Simulation summary

single Cl$_2$ molecule on freestanding graphene with a pore formed by removing one six-carbon ring and capping each of the 6 edge atoms with one H; rev-vdW-DF2 on r²SCAN+rVV10 geometries (remark: r2SCAN+rVV10 missed its lab check on the few such cases measured; Cl comes free of the sheet; one such state, which may not be the lowest); energy relative to the free gas (dissociated) -0.62 eV
one H2 molecule on free-standing monolayer h-BN with a single B vacancy; rev-vdW-DF2 on r²SCAN+rVV10 geometries (remark: r2SCAN+rVV10 missed its lab check on the few such cases measured; one such state, which may not be the lowest); energy relative to the free gas (dissociated and chemisorbed) -5.22 eV